Compound	Space group	System	Theory	Result
ZrSiC2	P-6m2	-	rev-vdW-DF2	mean density of states in a window of roughly ±0.2 eV centred on EF 0.376 states/eV per atom; ⟨vF⟩ 3.065 10⁵ m/s
W3MoS4Se4	No. 8	+1.6% biaxial strain in the (100) plane	PBE0@PBE	calculated lowest direct bandgap 2.533 eV
Ag5CuSn2	No. 25	-1.2% uniaxial strain along [100]	GGA-PBE	a-axis lattice constant 4.727 Å; lattice constant b 5.948 Å; cell length c 5.305 Å; density 9.356 g/cm^3; mean distance to the closest neighbouring atom 2.913 Å; shortest Sn–neighbor distance in the first coordination shell 2.909 Å
Pb2ZrTiO6	No. 44	-	GGA-PBEsol	conduction-band effective mass 0.81 m0